Computed values

Calculations on a neutral interstitial Cu atom in RbKTeF₆ (No. 143) (calculated in a cell of 27 atoms) with DD-r²SCANH (remark: doubtful) yield a calculated widest gap near the Fermi level of 6.145 eV.

Calculations on Sn substituting for In (next to 2 As and 2 Te) in AgIn3As2Te2 (P-4m2) (1 in 12) with PBEsol yield a calculated gap between filled and empty levels of 0.000 eV.

Calculations on the neutral Se vacancy (site 4 of 4) in Mo₃VSe₈ (No. 187) (calculated in a cell of 36 atoms) with r²SCAN+rVV10 (remark: doubtful: the average over energy may be far from the value at the Fermi level itself, and can even change the other way) yield a density of states within about 0.4 eV of the Fermi level of 0.152 states/eV per atom and a spin polarisation near the Fermi level of -16.02 %.

With HSE06, we obtain for a (112̄0)-oriented Ti₂AgCu₃ surface (No. 156) (6.7 Å thick film) (remark: doubtful: it includes the strain energy of another functional's geometry) a surface energy of 1.32 J/m².